formula  case  method  remark  ΔH_rxn at 298 K [kJ mol⁻¹]  ΔrG(100 °C, 1 bar) [kJ mol⁻¹]  ΔrG(200 °C, 1 bar) [kJ mol⁻¹]  ΔrG(300 °C, 1 bar) [kJ mol⁻¹]  ΔrG(400 °C, 1 bar) [kJ mol⁻¹]
the gas-phase reaction Si(CH3)3(NHSi(CH3)3) + cyclo[OSiH2OSiH2] → Si(CH3)3(NHSiH2OSiH2OSi(CH3)3)  second reactant: a molecular model of a siloxane ring of two Si; surface modeled: silica  ωB97M-V//ωB97X-D3(BJ)  not checked against measurements  -160.7  -101.9  -84.5  -67.0  -49.4